DFT-r2SCAN gives the (0001) face of trigonal SnO2 (stannic oxide) in #154 (10.4 Å film) an avg. NN distance rNN of 1.941 Å, a slab thickness between the outermost nuclei of 8.175 Å and a smallest interatomic separation of 1.919 Å.

DFT-r2SCAN predicts that NbAl2Ga in I-4m2 has a density of states within about 0.4 eV of the Fermi energy of 0.141 states/eV per atom.

SevenNet-l3i5 (machine-learned potential) predicts that neutral interstitial C in Nb2AlC MAX phase (32-atom cell, from the pure elements) has a defect formation energy of 1.10 eV.

PBEsol+D3(BJ) predicts that Bi-site Si (site 3 of 4) in monoclinic Bi4Se3Te3 in #8 (1 in 12) (remark: doubtful: the moment doesn't fit the electron count, so bands are partly filled on this k-mesh) has a calculated electronic gap between occupied and empty levels of 0.000 eV.

DFT-PBEsol gives trigonal Sc2BAlN4 in #156 a cell volume per atom of 11.2 Å3/atom.

DFT-PBE gives a neutral O interstitial in monoclinic In3Ga2AlAs6 in #8 (36-atom cell) a maximum host-atom displacement of 0.581 Å.

DFT-PBE gives monoclinic SnGe2O6 in #5 a D_calc of 4.247 g/cm^3, an avg. NN distance rNN of 1.788 Å, a lattice parameter a of 9.379 Å, a unit-cell parameter b of 5.046 Å, a cell parameter along the c axis of 5.948 Å and a conventional unit cell angle β of 90.25 degrees.

DFT-HSE06 predicts that cubic NaSi2 in #213 has a calculated electronic band gap of 0.00 eV.